DFT results

Calculations on MgCd3Se4 (P-43m) with full matrix elements in PBEsol, on HSE06's bands yield a full-matrix-element hole mobility of 37 cm²/(V s).